the (010) Cr4N surface (Fdd2, #43) (4.6-Å-thick slab) was studied in EV93 (remark: doubtful), where its magnetic moment per atom equals 0.21 μB/atom.
Within DFT-r2SCAN, Ga_Ti⁰ in Ti2Ga2O7 (P21/c, #14) (simulation box of 44 atoms) is found to have a net spin magnetisation per cell of 0.999 μB and a largest local magnetic moment (spin contribution) of 0.458 μB.
A neutral Si vacancy (site 1 of 2) in a sheet of SiAs2 (48-atom cell) was studied in HISS, where its electron affinity equals 4.66 eV.
the (100) InIr2Nb2 surface (P4/mbm, #127) (11.5-Å-thick slab) was studied in DFT-HSE06 (remark: doubtful: it includes the strain energy of another functional's geometry), where its surface energy γ equals 2.47 J/m².
Within DFT-HSE06, Zn2CdMg2O5 (I-4m2, #119) is found to have a theoretical widest band gap in the vicinity of the Fermi level of 2.725 eV and a theoretical ε(lowest unoccupied) − ε(highest occupied) of 2.725 eV.
Within BEEF-vdW, Al substituting for Ni (next to 5 Ge, 3 Ni, 1 Pd and 1 Si) in Pd4Ni4Ge5Si3 (Pm) (1 in 8) (remark: doubtful: it includes the strain energy of another functional's geometry) is found to have a substitution energy of 1.28 eV.
Ta2PtPd4 (C2/m) was studied in SOGGA (remark: doubtful: it includes the strain energy of another functional's geometry), where its E_form equals -0.53 eV atom⁻¹.
Within rMS-RPBEl, v_V⁰ in CrVB2 (Amm2, #38) (vs. pure elements, 28 atoms/cell) (remark: doubtful: it includes the strain energy of another functional's geometry) is found to have a formation enthalpy of 3.68 eV.